Computed values

Within G₀W₀@r2SCAN, K4Be3O5 [C2/c] is found to have a minimum direct G0W0 band gap (r2SCAN starting point) of 6.26 eV and a difference between the direct and fundamental band gaps (G0W0 from r2SCAN) of 0.04 eV.

Pb4Ho3LuO14 [R-3m, No. 166] (start: r²SCAN) was studied in G₀W₀@r2SCAN (remark: 4f levels left out), where its minimum direct G0W0 band gap (r2SCAN starting point) equals 2.42 eV and its difference between the direct and fundamental band gaps (G0W0 from r2SCAN) equals 0.00 eV.

Measurements on GeO2 (P42/mnm) find a band gap of 4.6 eV (rutile). Within G₀W₀@r2SCAN, argutite (germania) (start: r²SCAN) is found to have a minimum direct G0W0 band gap (r2SCAN starting point) of 4.40 eV and a difference between the direct and fundamental band gaps (G0W0 from r2SCAN) of 0.00 eV.

Within G₀W₀@r2SCAN, CsGaSe2 [C2/c, No. 15] (start: r²SCAN) is found to have a minimum direct G0W0 band gap (r2SCAN starting point) of 4.32 eV and a difference between the direct and fundamental band gaps (G0W0 from r2SCAN) of 0.02 eV.

Within G₀W₀@r2SCAN, BeSi4O9 [Ccc2, No. 37] (start: r²SCAN) is found to have a minimum direct G0W0 band gap (r2SCAN starting point) of 9.68 eV and a difference between the direct and fundamental band gaps (G0W0 from r2SCAN) of 0.22 eV.

Zn4SeS3 [P3m1, No. 156] (start: r²SCAN) was studied in G₀W₀@r2SCAN, where its minimum direct G0W0 band gap (r2SCAN starting point) equals 3.20 eV and its difference between the direct and fundamental band gaps (G0W0 from r2SCAN) equals 0.00 eV.

Within G₀W₀@r2SCAN, Ag2Al6AsP3S4 [Pm] (start: r²SCAN) is found to have a minimum direct G0W0 band gap (r2SCAN starting point) of 3.28 eV and a difference between the direct and fundamental band gaps (G0W0 from r2SCAN) of 0.00 eV.

Tl2SrO2 [R-3m] (start: r²SCAN) was studied in G₀W₀@r2SCAN, where its minimum direct G0W0 band gap (r2SCAN starting point) equals 2.64 eV and its difference between the direct and fundamental band gaps (G0W0 from r2SCAN) equals 0.00 eV.

KZnP [P63/mmc] (start: r²SCAN) was studied in G₀W₀@r2SCAN, where its minimum direct G0W0 band gap (r2SCAN starting point) equals 1.90 eV and its difference between the direct and fundamental band gaps (G0W0 from r2SCAN) equals 0.00 eV.

AcWO4Cl [P21/c, No. 14] (start: r²SCAN) was studied in G₀W₀@r2SCAN, where its minimum direct G0W0 band gap (r2SCAN starting point) equals 6.33 eV and its difference between the direct and fundamental band gaps (G0W0 from r2SCAN) equals 0.03 eV.

Within G₀W₀@r2SCAN, magnesite (MgCO3) [R-3c] is found to have a minimum direct G0W0 band gap (r2SCAN starting point) of 9.59 eV and a difference between the direct and fundamental band gaps (G0W0 from r2SCAN) of 0.42 eV.

zirconium dichloride [P63/mmc, No. 194] (start: r²SCAN) was studied in G₀W₀@r2SCAN, where its minimum direct G0W0 band gap (r2SCAN starting point) equals 2.17 eV and its difference between the direct and fundamental band gaps (G0W0 from r2SCAN) equals 0.71 eV.

CsNa2BO3 [Pmmn, No. 59] was studied in G₀W₀@r2SCAN, where its minimum direct G0W0 band gap (r2SCAN starting point) equals 6.72 eV and its difference between the direct and fundamental band gaps (G0W0 from r2SCAN) equals 0.08 eV.

Mg2SiS4 [Fd-3m, No. 227] was studied in G₀W₀@r2SCAN, where its minimum direct G0W0 band gap (r2SCAN starting point) equals 3.04 eV and its difference between the direct and fundamental band gaps (G0W0 from r2SCAN) equals 0.00 eV.

ZnMoN2 [P63/mmc] (start: r²SCAN) was studied in G₀W₀@r2SCAN, where its minimum direct G0W0 band gap (r2SCAN starting point) equals 2.13 eV and its difference between the direct and fundamental band gaps (G0W0 from r2SCAN) equals 1.34 eV.

Mg4As2O [I4/mmm, No. 139] (start: r²SCAN) was studied in G₀W₀@r2SCAN, where its minimum direct G0W0 band gap (r2SCAN starting point) equals 2.77 eV and its difference between the direct and fundamental band gaps (G0W0 from r2SCAN) equals 0.37 eV.